First-principles data

Eu1 La1 Te4 in P4mm, No. 99 was studied in r²SCAN+rVV10, where its free-carrier plasma frequency equals 4.09 eV, its √⟨v_F²⟩ equals 5.41 ×10⁵ m/s, its resistivity–mean free path product (ρλ) equals 24.3 ×10⁻¹⁶ Ω m², its ωp,min equals 0.70 eV, its maximum plasma frequency equals 4.98 eV and its ρλ along the most favorable axis equals 16.8 ×10⁻¹⁶ Ω m². Within r²SCAN, Ca1 S3 Sb1 in Pnma, No. 62 is found to have a free-carrier plasma frequency of 2.39 eV, a √⟨v_F²⟩ of 4.73 ×10⁵ m/s, a resistivity–mean free path product (ρλ) of 42.7 ×10⁻¹⁶ Ω m², an ωp,min of 1.48 eV, a maximum plasma frequency of 2.83 eV and a ρλ along the most favorable axis of 30.7 ×10⁻¹⁶ Ω m². CaNiGe in I41md was studied in r²SCAN, where its free-carrier plasma frequency equals 3.05 eV, its √⟨v_F²⟩ equals 3.64 ×10⁵ m/s, its resistivity–mean free path product (ρλ) equals 23.0 ×10⁻¹⁶ Ω m², its ωp,min equals 2.90 eV, its maximum plasma frequency equals 3.34 eV and its ρλ along the most favorable axis equals 21.7 ×10⁻¹⁶ Ω m². Within r²SCAN, C1 Co2 La2 Sn2 in C2/m, No. 12 is found to have a free-carrier plasma frequency of 3.20 eV, a √⟨v_F²⟩ of 3.77 ×10⁵ m/s, a resistivity–mean free path product (ρλ) of 19.2 ×10⁻¹⁶ Ω m², an ωp,min of 2.57 eV, a maximum plasma frequency of 3.51 eV and a ρλ along the most favorable axis of 16.5 ×10⁻¹⁶ Ω m². Within r²SCAN, Au1 Fe6 Pd12 in R-3, No. 148 is found to have a free-carrier plasma frequency of 5.02 eV, a √⟨v_F²⟩ of 4.80 ×10⁵ m/s, a resistivity–mean free path product (ρλ) of 13.9 ×10⁻¹⁶ Ω m², an ωp,min of 4.94 eV, a maximum plasma frequency of 5.17 eV and a ρλ along the most favorable axis of 13.2 ×10⁻¹⁶ Ω m². Within r²SCAN, Ga3 La2 Pt4 Zn1 in P-4m2, No. 115 is found to have a free-carrier plasma frequency of 3.91 eV, a √⟨v_F²⟩ of 3.74 ×10⁵ m/s, a resistivity–mean free path product (ρλ) of 13.5 ×10⁻¹⁶ Ω m², an ωp,min of 2.76 eV, a maximum plasma frequency of 4.37 eV and a ρλ along the most favorable axis of 10.8 ×10⁻¹⁶ Ω m². Hf1 Mn4 V1 in R3m, No. 160 was studied in r²SCAN, where its free-carrier plasma frequency equals 3.43 eV, its √⟨v_F²⟩ equals 3.03 ×10⁵ m/s, its resistivity–mean free path product (ρλ) equals 13.5 ×10⁻¹⁶ Ω m², its ωp,min equals 3.25 eV, its maximum plasma frequency equals 3.75 eV and its ρλ along the most favorable axis equals 11.2 ×10⁻¹⁶ Ω m². Within r²SCAN, Pd5 Sc1 in P-62m, No. 189 is found to have a free-carrier plasma frequency of 4.80 eV, a √⟨v_F²⟩ of 6.21 ×10⁵ m/s, a resistivity–mean free path product (ρλ) of 13.8 ×10⁻¹⁶ Ω m², an ωp,min of 4.39 eV, a maximum plasma frequency of 4.99 eV and a ρλ along the most favorable axis of 12.5 ×10⁻¹⁶ Ω m². Co1 Ni1 Si4 in P4/mmm, No. 123 was studied in r²SCAN, where its free-carrier plasma frequency equals 5.83 eV, its √⟨v_F²⟩ equals 9.81 ×10⁵ m/s, its resistivity–mean free path product (ρλ) equals 14.6 ×10⁻¹⁶ Ω m², its ωp,min equals 5.57 eV, its maximum plasma frequency equals 5.96 eV and its ρλ along the most favorable axis equals 14.0 ×10⁻¹⁶ Ω m². Within r²SCAN, alpha-Ti2Se is found to have a free-carrier plasma frequency of 1.44 eV, a √⟨v_F²⟩ of 1.43 ×10⁵ m/s, a resistivity–mean free path product (ρλ) of 37.7 ×10⁻¹⁶ Ω m², an ωp,min of 1.20 eV, a maximum plasma frequency of 1.76 eV and a ρλ along the most favorable axis of 24.9 ×10⁻¹⁶ Ω m². B2 Cu1 Rh3 in Ibam, No. 72 was studied in r²SCAN, where its free-carrier plasma frequency equals 4.49 eV, its √⟨v_F²⟩ equals 4.58 ×10⁵ m/s, its resistivity–mean free path product (ρλ) equals 11.8 ×10⁻¹⁶ Ω m², its ωp,min equals 4.01 eV, its maximum plasma frequency equals 4.80 eV and its ρλ along the most favorable axis equals 10.8 ×10⁻¹⁶ Ω m². Within r²SCAN, Ga3 Pt4 Y2 in Cmce, No. 64 is found to have a free-carrier plasma frequency of 3.43 eV, a √⟨v_F²⟩ of 4.24 ×10⁵ m/s, a resistivity–mean free path product (ρλ) of 18.8 ×10⁻¹⁶ Ω m², an ωp,min of 3.40 eV, a maximum plasma frequency of 3.45 eV and a ρλ along the most favorable axis of 18.2 ×10⁻¹⁶ Ω m². Within r²SCAN, Mg1 Pd1 Ti1 in P4/nmm, No. 129 is found to have a free-carrier plasma frequency of 4.52 eV, a √⟨v_F²⟩ of 4.96 ×10⁵ m/s, a resistivity–mean free path product (ρλ) of 13.4 ×10⁻¹⁶ Ω m², an ωp,min of 3.39 eV, a maximum plasma frequency of 4.99 eV and a ρλ along the most favorable axis of 11.9 ×10⁻¹⁶ Ω m². Within r²SCAN+rVV10, As1 Se6 Sn4 in Cc, No. 9 is found to have a free-carrier plasma frequency of 0.99 eV, a √⟨v_F²⟩ of 1.73 ×10⁵ m/s, a resistivity–mean free path product (ρλ) of 92.8 ×10⁻¹⁶ Ω m², an ωp,min of 0.63 eV, a maximum plasma frequency of 1.27 eV and a ρλ along the most favorable axis of 62.7 ×10⁻¹⁶ Ω m². Within r²SCAN, Al4 Ca2 Ir3 Zn1 in P-4m2, No. 115 is found to have a free-carrier plasma frequency of 4.25 eV, a √⟨v_F²⟩ of 5.34 ×10⁵ m/s, a resistivity–mean free path product (ρλ) of 15.1 ×10⁻¹⁶ Ω m², an ωp,min of 3.29 eV, a maximum plasma frequency of 4.65 eV and a ρλ along the most favorable axis of 12.7 ×10⁻¹⁶ Ω m². Within r²SCAN, O1 Rh1 Sc3 in Cmcm, No. 63 is found to have a free-carrier plasma frequency of 2.40 eV, a √⟨v_F²⟩ of 2.13 ×10⁵ m/s, a resistivity–mean free path product (ρλ) of 20.2 ×10⁻¹⁶ Ω m², an ωp,min of 1.87 eV, a maximum plasma frequency of 2.83 eV and a ρλ along the most favorable axis of 15.8 ×10⁻¹⁶ Ω m².